[RPBE + transition-state theory with r²SCAN vibrations] TaSi2 in P6222, 0.2 at.% excess Si (remark: the same calculation in r2SCAN missed its lab check on diffusion in compounds; a lower path may exist): activation energy for net-transport (non-tracer) diffusion of Ta along the c axis at 300 °C = 4.28 eV, log10 D_Ta (cm²/s) at 100 °C, ∥ c, net transport, not tracer = -62.0, log10 D_Ta (cm²/s) at 300 °C, ∥ c, net transport, not tracer = -41.8, log10 D_Ta (cm²/s) at 400 °C, ∥ c, net transport, not tracer = -36.2
[LAK on r²SCAN geometries] amorphous In2O3 (a-In2O3), In atom (bonded to 6 O; to 5 O without the defect; 3.84 Å from the defect) at an O vacancy holding one H (charge +1; as H on metal; the missing O was bonded to 4 In; nearest metals In at 2.2 Å, In at 2.2 Å, In at 2.4 Å, In at 2.6 Å and In at 3.6 Å) (remark: such values missed their lab check, which had only other elements; a learned potential made the glass; includes a lasting rearrangement of the glass; the sign means little, as η is near 1): C_Q(¹¹⁵In) = 258 MHz
[CCSD(T)//ωB97X-D3(BJ)] gaseous Ni(CO)(N2), name: carbonyl(dinitrogen)nickel (remark: not checked against measurements; spin-contaminated): vertical electron affinity = -0.12 eV, adiabatic EA = 0.14 eV, anion vertical detachment energy = 0.20 eV
[PBE0-D3(BJ) on r²SCAN+rVV10 geometries] PSG with a 1:8 P:Si atomic ratio (modeled as Si32P4O74), reaction Si-O + HBr → Si-Br + H-O of one molecule with one Si-O bond, at a typical Si–O–Si linkage of 148°, breaking bond 1.62 Å, target Si bonded to 4 O, leaving O to 2 Si (remark: the same calculation in r2SCAN+rVV10 missed its lab check on reaction energies; the glass is a bond-switching model): Δ_rE relative to the infinitely separated molecule and glass, negative if exoergic = 1.22 eV
[binary-encounter-Bethe (BEB) theory on Hartree-Fock orbitals with an ωB97M-V threshold] gaseous CH2=CHCN, name: acrylonitrile: peak electron-impact TICS = 7.29 Å²
[r²SCAN + T-matrix and Boltzmann transport] beta-N4Si3, vanadium atom occupying a Si lattice site, defect conc. 1E20/cm3, q = -1, 2 unpaired e⁻, excl. free-carrier scattering (remark: this method missed its lab check on dopants that give free carriers; leaves out scattering by the defect's spin or reorientation; this method makes the pure crystal's conductivity far too high): mean rate of pure mass-difference scattering of phonons by defects at 2 THz = 0.091 ns⁻¹, mean rate of pure mass-difference scattering of phonons by defects at 3 THz = 0.68 ns⁻¹, mean rate of pure mass-difference scattering of phonons by defects at 4 THz = 1.9 ns⁻¹, mean rate of pure mass-difference scattering of phonons by defects at 6 THz = 18 ns⁻¹, mean rate of pure mass-difference scattering of phonons by defects at 8 THz = 35 ns⁻¹, mean rate of pure mass-difference scattering of phonons by defects at 12 THz = 28 ns⁻¹
[r²SCAN molecular dynamics] clean Pt(111), one impact of a neutral 6.8 eV Xe atom, projectile launched 45° from the normal, aimed to miss one top-layer platinum atom by 0.44 Å and another by 1.89 Å, 0 K substrate, depths taken from the highest host atom, negative above it (remark: one trajectory, not a mean): projectile depth position (t = 1.3 fs) = -4.20 Å, projectile depth position (t = 24 fs) = -3.69 Å, projectile depth position (t = 44.4 fs) = -3.23 Å, projectile depth position (t = 64.8 fs) = -2.76 Å, projectile depth position (t = 85.8 fs) = -2.32 Å, projectile depth position (t = 108.8 fs) = -1.95 Å
[r²SCAN on r²SCAN+rVV10 geometries] organosilicate glass (SiCOH) in porous form (methyl:Si = 2:3, cell formula Si27C18O45H54), reaction Si-O + NH3 → Si-NH2 + H-O of one molecule with one Si-O bond, one site picked for a low-lying TS, d(Si–O) = 1.64 Å, ∠Si–O–Si = 128°, attacked Si bound to 3 O + 1 C, leaving O to 2 Si (remark: not checked against measurements; the glass is a bond-switching model): energy of the molecular precursor state relative to the gas-phase molecule plus the empty glass = 0.02 eV